Computed values

Ba₂Cu₂LaO₇Tl [Pmm2]
functional: r2SCAN+U
electron occupation of the 5d subshell per lanthanum atom: 1.2
occupied La 5d band center relative to the valence band maximum: -2.83 eV
electron occupation of the 4f subshell per lanthanum atom: 0.3
occupied La 4f band center relative to the valence band maximum: -1.58 eV
electron occupation of the 3d subshell per copper atom: 9.2
occupied Cu 3d band center relative to the valence band maximum: -3.69 eV

BiCoS [P2₁3]
functional: r2SCAN+SOC
electronic band gap at the r2SCAN+SOC level: 0.32 eV

Al₉Mg₂Ni₃ [C2/c]
functional: r2SCAN
Ni 3d partial density of states at the Fermi level per eV per Ni atom: 0.17
Al 3p partial density of states at the Fermi level per eV per Al atom: 0.17

F₁₂Ga₃RbTl₂ [R3̄m]
functional: HSE06
theoretical minimum direct energy gap: 6.47 eV
theoretical band-gap energy (incl. SOC): 6.24 eV
theoretical minimum direct band gap with spin-orbit coupling: 6.36 eV

Ba₃P₄Sb₂Sr₃ [P6̄2m]
functional: r2SCAN+rVV10
mean atomic volume: 33.6 Å³/atom

Br₅MoORb₂ [I4mm]
functional: HSE06
size of the largest magnetic moment inside any molybdenum atomic sphere: 0.40 μB

Ti2PtGa [P4/mmm]
functional: r2SCAN
real part of the dielectric function at 633 nm: -0.92
optical dielectric constant (imaginary part, 633 nm): 19

Br₆In₃NaTl₂ [C2/m]
functional: r2SCAN+rVV10
VB1–VB2 splitting: 0.07 eV

Br₆Fr₂InNa [Fm3̄m]
functional: r2SCAN+rVV10
electron occupation of the 5s subshell per indium atom: 0.9
occupied In 5s band center relative to the valence band maximum: -5.69 eV
electron occupation of the 5p subshell per indium atom: 1.5
electron occupation of the 4p subshell per bromine atom: 5.6
occupied Br 4p band center relative to the valence band maximum: -1.09 eV

AuPSn₂ [R3m]
functional: r2SCAN
real part of the dielectric function at 633 nm: -22
optical dielectric constant (imaginary part, 633 nm): 28

BaBiCuLaO₅ [P4mm]
functional: r2SCAN+U
maximum sphere-projected spin moment: 0.59 μB

Ag₂Se₄SnSr [I222]
functional: r2SCAN+rVV10
Sn-site Vzz: 1.14 ×10²¹ V/m²
tin electric field gradient (EFG) asymmetry parameter: 0.70
Se-site Vzz: 26.0 ×10²¹ V/m²
selenium electric field gradient (EFG) asymmetry parameter: 0.65

Na2TlAlF6 [R3]
functional: r2SCAN+SOC
spin-splitting energy ΔE (VB): 6 meV
spin splitting ΔCB: 19 meV
conduction-band spin-splitting constant α: 0.24 eV Å

CoMgSc [Cmcm]
functional: r2SCAN
density of states at the Fermi energy: 0.54 per eV per atom

N₆W₅ [P6₃/mcm]
functional: HSE06
theoretical band-gap energy (incl. SOC): 0.00 eV

Cl₃CrFRb₂ [Immm]
functional: r2SCAN+U+rVV10
electron m* (∥ b): 2.1 mₑ
electron effective mass along a: 2.8 mₑ
electron m* (∥ c): 9.8 mₑ